First-principles data

We ran DFT-r2SCAN on CaInGa (space group C2/m) and found that its real part of the dielectric function at 633 nm is 7.6 and its imaginary permittivity ε″ at 633 nm is 29.
When La3Co4Ge4 (space group I-43m) is calculated with r2SCAN + spin-orbit coupling, the orbital moment μL of La for spins parallel to the a axis is -0.004 μB and the orbital moment μL of Co for spins parallel to the a axis is 0.042 μB.
When HfTaPt4 (space group C2/m) is calculated with DFT-r2SCAN, the C44 is 133 GPa, the C55 is 88.3 GPa, the C66 is 99.5 GPa, the C15 is 12.5 GPa, the C25 is -20.2 GPa and the C35 is 16.3 GPa.
We ran DFT-r2SCAN on Sc2GaGe2 (space group Immm) and found that its DOS at EF is 0.44 per eV per atom.
We ran DFT-r2SCAN on CaFe2Ga (space group Pmma) and found that its zz component of the Ca electric-field-gradient tensor in its principal axis system is -1.09 ×10²¹ V/m², its electric field gradient asymmetry η at the calcium nucleus is 0.92, its magnitude of the Ca quadrupole coupling constant is 1.08 MHz, its highest pure quadrupole resonance frequency of calcium is 0.210 MHz, its zz component of the Ga electric-field-gradient tensor in its principal axis system is 5.11 ×10²¹ V/m² and its electric field gradient asymmetry η at the gallium nucleus is 0.22.
We ran r2SCAN shifted to the HSE06 gap on LaCuSnS3 (space group Cmcm) and found that its static index of refraction (electronic only) is 2.94, its high-frequency dielectric constant is 8.63, its index of refraction n for 589 nm light is 3.36, its static electronic birefringence is 0.262, its birefringence at a wavelength of 589 nm is 0.406 and its lowest photon energy with direct absorption coefficient α_dir ≥ 1 μm⁻¹ is 2.26 eV.
When Cs3Mg2HgF9 (space group P-3m1) is calculated with DFT-r2SCAN, the calculated spin-orbit-corrected direct band-gap energy is 3.96 eV.
When CoPt(NH3)4(C2O4)2·4H2O (space group I222) is calculated with r2SCAN+U+rVV10, the electron effective mass m* is 27.00 m_0.
When Ni5Rh2Pt5 (space group C2/m) is calculated with DFT-r2SCAN, the C11 is 341 GPa, the C12 is 194 GPa, the C13 is 174 GPa, the C22 is 308 GPa, the C23 is 200 GPa and the C33 is 326 GPa.
We ran DFT-r2SCAN on Zr5Ni2Pt (space group I4/mcm) and found that its ratio of absorption cross-section to particle volume for a small sphere suspended in water at wavelengths of 400 to 700 nm is 15 μm²/μm³ and its ratio of absorption cross-section to particle volume for a small sphere suspended in water at wavelengths of 700 to 1350 nm is 4.1 μm²/μm³.
We ran r2SCAN+rVV10 on Ca2SnBi6 (space group C2/m) and found that its C46 is -4.4 GPa.
We ran DFT-r2SCAN on Y2Ni5P3 (space group Cmc21) and found that its Y 4d orbital occupancy per atom is 2.2, its occupied Y 4d band centre relative to EF is -2.95 eV, its Ni 3d orbital occupancy per atom is 8.9, its occupied Ni 3d band centre relative to EF is -2.27 eV, its P 3p orbital occupancy per atom is 3.9 and its occupied P 3p band centre relative to EF is -4.90 eV.